Computed values

| Compound | Method | Remark | Migration barrier of the F_Ir–V_Ir complex in the [001] direction [eV] | Migration barrier of the F_Ir–V_Ir complex in the [1-30] direction [eV] | F interstitial migration barrier along [001] [eV] | F interstitial migration barrier along [1-30] [eV] |
|---|---|---|---|---|---|---|
| F diffusion along the Σ5 (310)[001] symmetric tilt grain boundary in fcc Ir | r²SCAN | this method missed its lab check | 1.66 | 1.62 | 2.25 | 1.38 |